Calculations on trigonal RbAgRuCl6 (space group P312) with MACE-MPA-0 (machine-learned potential) (remark: without LO-TO splitting) yield an ω_max(Γ) of 303 cm⁻¹.

With PBEsol, we obtain for triclinic Li7Nb12S24 (space group P-1) (remark: without LO-TO splitting) an ω_max(Γ) of 415 cm⁻¹.

Calculations on monoclinic Ba2Cu2PBiO (space group Cm) with SevenNet-0 (machine-learned potential) (remark: without LO-TO splitting) yield an ω_max(Γ) of 407 cm⁻¹.

With PET-MAD-S 1.6 (machine-learned potential), we obtain for triclinic AgAlHBr3 (space group P1) (remark: without LO-TO splitting) an ω_max(Γ) of 1735 cm⁻¹.

Calculations on rhombohedral Ga4BN4Sb (space group R3m) with MACE-MPA-0 (machine-learned potential) (remark: without LO-TO splitting) yield an ω_max(Γ) of 709 cm⁻¹.

With r2SCAN, we obtain for tetragonal Ba3ScPt4 (space group P4/mmm) (remark: without LO-TO splitting) an ω_max(Γ) of 201 cm⁻¹.

Calculations on CaTiS3 (space group Pm-3m) with SevenNet-l3i5 (machine-learned potential) (remark: without LO-TO splitting) yield an ω_max(Γ) of 350 cm⁻¹.

With MACE-MPA-0 (machine-learned potential), we obtain for orthorhombic Li2PbO3 (space group Cmc2_1) (remark: without LO-TO splitting) an ω_max(Γ) of 585 cm⁻¹.

With SevenNet-l3i5 (machine-learned potential), we obtain for trigonal Ag2SnBi (space group P3m1) (remark: without LO-TO splitting) an ω_max(Γ) of 165 cm⁻¹.

With PET-OMat-S (machine-learned potential), we obtain for orthorhombic Lu4PdPtAl2 (space group Pmm2) (remark: without LO-TO splitting) an ω_max(Γ) of 290 cm⁻¹.

Calculations on tetragonal MnGe4Se5 (space group I4) with PBEsol (remark: not the ground state; without LO-TO splitting) yield an ω_max(Γ) of 159 cm⁻¹.

With PET-OMAD-S (machine-learned potential), we obtain for BaAg2SiSe2Te2 (space group Fmm2) (remark: without LO-TO splitting) an ω_max(Γ) of 402 cm⁻¹.